First-principles data

r2SCAN meta-GGA gives a neutral vacancy on the Ag sublattice (site 1 of 3) in Ag$_5$Al$_3$ [C2/m] (24-atom cell, Ag-rich) a ΔE$_f$ of 0.6 eV.